First-principles data

We ran DFT (r2SCAN) on a neutral Hg-on-Ti antisite in A15 Ti3Hg (Pm-3n) (32-atom cell, Ti-rich) (remark: doubtful: it includes the strain energy of another functional's geometry) and found that its energy of formation is 1.75 eV.
We ran DFT (PBEsol) on neutral interstitial B in ThSb2 (Cmme) ((110) biaxial strain ε = +1.5%, 24-atom cell, Sb-rich limit) (remark: doubtful) and found that its energy of formation is 1.28 eV.
We ran DFT (r2SCAN) on a neutral Al vacancy in Ti2AlN3 (P-1) (36-atom supercell, referenced to the pure elements) and found that its energy of formation is 0.60 eV.
We ran DFT (r2SCAN) on a neutral Mg vacancy in MgScGaO4 (Imma) (28-atom cell, from the pure elements) and found that its energy of formation is 9.46 eV.
We ran DFT-LDA on a neutral S vacancy in MnS (Fm-3m) (in the sulfur-rich limit, using a cell of 32 atoms) (remark: doubtful) and found that its energy of formation is 1.72 eV.
We ran PET-OMat-S (machine-learned potential) on a neutral Al antisite on the P site in Al2NP (P3m1) (36-atom supercell, referenced to the pure elements) and found that its energy of formation is 2.95 eV.
We ran DFT (PBEsol) on a neutral Hf-on-Ge antisite in HfGeO4 (I41/a) (24-atom cell, from the pure elements) (remark: doubtful: it includes the strain energy of another functional's geometry) and found that its energy of formation is -5.25 eV.
We ran DFT (PBE) on a neutral Si-on-Ge antisite in GeSi9 (R3m) (40-atom cell, Si-rich) (remark: doubtful: it includes the strain energy of another functional's geometry) and found that its energy of formation is 0.04 eV.